[the study of adsorption in HSE06 (starting from r2SCAN's structures)] ZrNbW [Imma], (011) surface: DFT-HSE06 adsorption energy of atomic hydrogen = -1.27 eV
[the study of adsorption in HSE06 (starting from r2SCAN's structures)] (10-14)-oriented CaHfAs2 surface [R-3m, no. 166]: DFT-HSE06 adsorption energy of atomic hydrogen = 0.62 eV, DFT-HSE06 adsorption energy of atomic sulfur = -0.36 eV, HSE06 adsorption energy difference ΔE_H* − ΔE_S* = 0.98 eV
[the study of adsorption in HSE06 (starting from r2SCAN's structures)] (001)-oriented Hf2GaSb3 surface [P-4m2, no. 115]: DFT-HSE06 adsorption energy of atomic hydrogen = -0.05 eV
[the study of adsorption in HSE06 (starting from r2SCAN's structures)] Cr3GaN [P-4m2], (100) surface: DFT-HSE06 adsorption energy of atomic hydrogen = -0.11 eV, DFT-HSE06 adsorption energy of atomic nitrogen = -0.49 eV, HSE06 adsorption energy difference ΔE_H* − ΔE_N* = 0.39 eV
[the study of adsorption in HSE06 (starting from r2SCAN's structures)] (10-10)-oriented GaTi3N2 surface [P63/mmc, no. 194]: DFT-HSE06 adsorption energy of atomic hydrogen = -0.524 eV
[the study of adsorption in HSE06 (starting from r2SCAN's structures)] (11-22)-oriented Zr5Sn3O surface [P63/mcm, no. 193]: DFT-HSE06 adsorption energy of atomic hydrogen = -1.25 eV
[the study of adsorption in HSE06 (starting from r2SCAN's structures)] Hf2CN [R-3m], (10-14) surface: DFT-HSE06 adsorption energy of atomic hydrogen = 0.22 eV
[the study of adsorption in HSE06 (starting from r2SCAN's structures)] (11-1)-oriented La2Ir2Ga surface [C2/c, no. 15]: DFT-HSE06 adsorption energy of atomic hydrogen = -0.83 eV, DFT-HSE06 adsorption energy of atomic sulfur = -2.88 eV, HSE06 adsorption energy difference ΔE_H* − ΔE_S* = 2.06 eV
[the study of adsorption in HSE06 (starting from r2SCAN's structures)] (001)-oriented scheelite-type lutetium orthovanadate surface: DFT-HSE06 adsorption energy of atomic hydrogen = -0.41 eV
[the study of adsorption in HSE06 (starting from r2SCAN's structures)] (100)-oriented zinc-blende ZnS surface, slab: large: DFT-HSE06 adsorption energy of atomic hydrogen = 1.78 eV
[the study of adsorption in HSE06 (starting from r2SCAN's structures)] YCuAs2 [P4/nmm], (102) surface: DFT-HSE06 adsorption energy of atomic hydrogen = -0.26 eV
[the study of adsorption in HSE06 (starting from r2SCAN's structures)] (100)-oriented FeSi-type ruthenium monosilicide surface [P213, no. 198]: DFT-HSE06 adsorption energy of atomic hydrogen = -0.46 eV